HSE06 on r2SCAN geometries predicts that an In atom (neighbours O at 2.02, 2.08, 2.10, 2.27 and 2.35 Å; nearest metal In at 3.28 Å; 6.81 Å from the defect) at an O vacancy holding one H (charge 0; as H on metal; the missing O was bonded to 2 In and 1 Zn; nearest metals In at 1.8 Å, In at 2.0 Å, In at 2.6 Å, Ga at 3.2 Å and Ga at 3.3 Å) in InGaZnO4 quenched into the amorphous state at 270 K ps⁻¹ (remark: not checked against measurements; a learned potential made the glass; this method's Ga and In couplings were 30 to 70% too small in two measured radicals; the isotropic part lacks core polarization; this form is never the stable one in HSE06) has an isotropic ¹¹⁵In hyperfine coupling of 45.4 MHz, a principal ¹¹⁵In hyperfine value (smallest in size) of 44.0 MHz, a principal ¹¹⁵In hyperfine value (middle in size) of 44.1 MHz and a principal ¹¹⁵In hyperfine value (largest in size) of 48.1 MHz.